Calculated properties

## Ge adatom defect in free-standing monolayer WS$_2$ (2H phase)
HSE06 results
remark: not checked against measurements
formation energy when neutral (from diamond-structure Ge): 2.96 eV

## O_Se in freestanding 1L WSe$_2$ (2H phase, biaxial strain ε = +2%)
rev-vdW-DF2 results
remark: not checked against measurements
neutral-state formation energy with gaseous O$_2$ and solid selenium as the reference phases: -1.54 eV